AuCu4Zr in F-43m, -1.6% (111) biaxial strain by r2SCAN -> lowest zone-center optical phonon frequency (negative if imaginary) 106.8 cm^-1
AsIn4P2Sb in P3m1, -2% (0001) biaxial strain by r2SCANh+SOC -> calculated min. direct gap 0.404 eV, energy difference ΔE with respect to the unstrained lattice 9.393 meV/atom, half-trace of the in-plane stress tensor (compression negative) -2.704 GPa
HfTiTe6 in Pm by r2SCAN+D3(BJ) -> ΔE_f -0.66 eV atom⁻¹
Ga4As2BiP in I-4 by AM05 -> calculated band gap 0.00 eV